Calculated properties

Within HSE06 (relaxed in HSE06), nitrogen incorporated in place of oxygen in an amorphous Ga-Zn-O network (Ga-to-Zn ratio of 1 to 2) (at an O position whose bonds measured 1.86 and 1.88 Å to Ga and 1.96 Å to Zn before the defect was introduced) (remark: a learned potential made the glass; not checked against measurements, and a related check on crystals missed; one site in one model) is found to have a transition level below conduction band (+1/0) of 1.59 eV, a transition level below conduction band (0/-1) of 1.23 eV, a transition level above valence band (+1/-1) of 1.38 eV, a transition level above valence band (+1/0) of 1.20 eV and a transition level above valence band (0/-1) of 1.56 eV. interstitial hydrogen in amorphous indium tin oxide (In:Sn = 9:1) (mean over samples) was studied in HSE06 (remark: a learned potential made the glass; not checked against measurements; the RPA puts such levels lower in energy), where its transition level below conduction band (+1/-1, between each charge's most stable site, counting only the hydride at -1) equals -1.48 eV. Within HSE06 (relaxed in HSE06), chlorine incorporated in place of oxygen in an amorphous In-Ga-O network (In-to-Ga ratio of 3 to 1) (averaged across sites) (remark: a learned potential made the glass; not checked against measurements; some sites trap no further electrons; some of its traps are shallow in r2SCAN, and may ionise in a larger cell) is found to have a transition level below conduction band (+1/-1) of -0.87 eV. O interstitial in amorphous InGaZnO4 (cooling rate 3 K/ps) (at a site where it rests at charge 0 as a peroxide ion, with O bonded to Ga at 2.01 Å, In at 2.19 Å, In at 2.30 Å, and O bonded to Zn at 1.96 Å, In at 2.42 Å) was studied in HSE06 (relaxed in HSE06) (remark: a learned potential made the glass; not checked against measurements, and a related check on crystals missed; one site in one model), where its transition level below conduction band (0/-1) equals 0.72 eV, its transition level below conduction band (-1/-2) equals 1.13 eV, its transition level above valence band (0/-2) equals 1.77 eV, its transition level above valence band (0/-1) equals 1.98 eV and its transition level above valence band (-1/-2) equals 1.57 eV. Within HSE06 (relaxed in HSE06), interstitial H in amorphous In-W oxide (In:W = 5:1) (165-atom sample no. 1) (remark: a learned potential made the glass; not checked against measurements; the RPA puts such levels lower in energy) is found to have a transition level below conduction band (+1/-1, between each charge's most stable site, counting only the hydride at -1) of -0.65 eV and a transition level below conduction band (+1/-1, between each charge's most stable site) of -0.16 eV.